First-principles data

formula, symmetry, theory, remark, result
CoRh5Ga4, P4/mmm, DFT (r2SCAN), -, mean Bader charge (Co) 0.48 e; mean Bader charge (Rh) -0.64 e; mean Bader charge (Ga) 0.68 e
SnTl₂TeSe, P2₁/m, r²SCAN+rVV10, -, field gradient Vzz (Sn) -9.62 ×10²¹ V/m²; field gradient's asymmetry (Sn) 0.13; field gradient Vzz (Te) -20.7 ×10²¹ V/m²; field gradient's asymmetry (Te) 0.28; field gradient Vzz (Se) 13.9 ×10²¹ V/m²; field gradient's asymmetry (Se) 0.17
Nb₂LaFrO₇, P4/mmm, DFT (r2SCAN), -, volume 15.9 Å³/atom
CaLi₄P₂, R3̄m, DFT (r2SCAN), -, hole mass (in the ab plane) 0.43 m_e; hole mass (along c) 1.8 m_e
CaTlLiO₃, P2₁/m, DFT (r2SCAN), -, nearest neighbours (Li–O) 1.86 Å; nearest neighbours (Tl–O) 2.20 Å; nearest neighbours (Ca–O) 2.36 Å
NiCs₂H₄, I4/mmm, DFT (r2SCAN), -, hole mass (in the ab plane) 8.1 m_e
BaInAlTe4, P4/nbm, r²SCAN+rVV10, -, elastic constant (C11) 38.7 GPa; elastic constant (C12) 15.3 GPa; elastic constant (C13) 13.9 GPa; elastic constant (C33) 58.4 GPa; elastic constant (C44) 12.5 GPa; elastic constant (C66) 13.8 GPa
ZrBa₄O₆, R3̄c, DFT (r2SCAN), -, gap slope with pressure 19.8 meV/GPa; theoretical gap slope with log volume -1.64 eV; theoretical least direct gap slope with log volume -1.64 eV; hydrostatic bulk modulus 82.7 GPa
hexagonal Laves phase Be₂Re, -, DFT (r2SCAN), "metallic, and in good metals electrons carry most of the heat", bulk over shear modulus 1.34; longitudinal sound speed 6.62 km/s; transverse sound speed 4.05 km/s; mean sound speed 4.47 km/s; Debye temperature 624 K; minimum lattice thermal conductivity 1.8 W/(m K)
Zn₅Cu₅Y₂, Pmmm, DFT (r2SCAN), -, width of hyperbolic range 0.00 eV; mean interband ε2 from 800 to 2500 nm 43
ZrHf₂Ca₃As₆, C2/m, DFT (r2SCAN), -, field gradient Vzz (Hf) -4.86 ×10²¹ V/m²; field gradient's asymmetry (Hf) 0.00; quadrupole coupling size (Hf) 396 MHz; highest NQR line (Hf) 84.9 MHz; field gradient Vzz (Zr) -1.91 ×10²¹ V/m²; field gradient's asymmetry (Zr) 0.01
ZnCd₂Hg₂Se₅, I4̄m2, r²SCAN+rVV10, -, electron density of states mass 0.044 m_e; effective density of conduction states at 300 K 2.3e+17 per cm³; distance to the next conduction band 2.10 eV; hole mass 0.65 m_e; hole density of states mass 1.4 m_e; effective density of valence states at 300 K 3.9e+19 per cm³
PuNpTlO₆, C2/m, r²SCAN+U, -, mean Bader basin volume (Tl) 36.6 Å³; mean Bader basin volume (Np) 14.4 Å³; mean Bader basin volume (Pu) 15.0 Å³; mean Bader basin volume (O) 16.5 Å³
InBa₄Si, P1̄, DFT (r2SCAN), -, site moments (In) -0.16 μB
Th₃Ge₂, P4/mbm, DFT (r2SCAN), -, states at Fermi level with spin-orbit coupling 0.78 per eV per atom
Tl3Ba2UTe6, C2/m, r²SCAN+rVV10, -, magnetic moment 0.00 μB/atom